Calculated properties

MgHgZnTe3 (Imm2), +1.8% shear strain between [010] and [001] / TPSS / hole conductivity effective mass (directional harmonic mean): 0.210 mₑ
Cs2NaScCl6 double perovskite (Fm-3m), -1% biaxial strain in the (001) plane / mBEEF (remark: doubtful) / hole conductivity effective mass (directional harmonic mean): 1.938 mₑ
Al2TiO5 (Pnnm) / WC (remark: doubtful) / hole conductivity effective mass (directional harmonic mean): 3.917 mₑ
Ir2Sn2SeS (Pc, No. 7) / r2SCAN+rVV10+SOC / hole conductivity effective mass (directional harmonic mean): 0.279 mₑ
Cs2ScI5 (P4/mmm, No. 123) / MS-PBEl (remark: doubtful) / hole conductivity effective mass (directional harmonic mean): 1.240 mₑ
Al2SSe2 (Cc), -1% uniaxial strain along [001] / r2SCAN meta-GGA / hole conductivity effective mass (directional harmonic mean): 1.471 mₑ / E(ε) − E(0): 0.595 meV per atom / uniaxial stress σ (positive in tension): -0.755 GPa
C4H4GaI3N2 (P-1, No. 2), (010) biaxial strain, ε_∥ = -3.6%, ε_⊥ = 0 / r2SCAN+D4 (remark: doubtful) / hole conductivity effective mass (directional harmonic mean): 1.665 mₑ
GaBr2I (C2/m, No. 12) / r2SCAN+D3(BJ) (remark: doubtful) / hole conductivity effective mass (directional harmonic mean): 8.593 mₑ
Sc3Y2Ga2N7 (R3m, No. 160) / EV93 / hole conductivity effective mass (directional harmonic mean): 0.576 mₑ
Na2PtC6N6 (P-31m, No. 162), (0001) biaxial strain, ε_∥ = +1.5%, ε_⊥ = 0 / mTASK (remark: doubtful) / hole conductivity effective mass (directional harmonic mean): 4.530 mₑ
C8H18N2O4 (C2/m, No. 12) / vdW-DF-C09 (remark: doubtful) / hole conductivity effective mass (directional harmonic mean): 4.133 mₑ
Al2TeO6 (P-31m, No. 162) / DFT (PBEsol) / hole conductivity effective mass (directional harmonic mean): 0.834 mₑ